Calculated properties

SrRhPdBi$_{2}$ [P2$_{1}$/m, monoclinic] was studied in r2SCAN+rVV10, where its unscreened Drude plasma frequency ħω_p equals 4.07 eV, its minimum principal-axis bare plasma energy ħω_p,min equals 3.07 eV, its ħω of the lowest plasmon equals 11.32 eV, its quasi-static Q$_{LSPR}$ (−ε$_{1}$/ε$_{2}$) at 633 nm equals 0.53, its solar absorptance α$_{s}$ (opaque) equals 42 % and its daylight transmittance of a 10 nm film equals 48 %.
Zr$_{3}$Zn$_{2}$ [P4/mmm, tetragonal] was studied in r2SCAN meta-GGA, where its unscreened Drude plasma frequency ħω_p equals 2.80 eV, its minimum principal-axis bare plasma energy ħω_p,min equals 1.39 eV, its ħω of the lowest plasmon equals 15.47 eV, its solar absorptance α$_{s}$ (opaque) equals 43 %, its daylight transmittance of a 10 nm film equals 20 % and its energy width ΔE of the hyperbolic window equals 0.00 eV.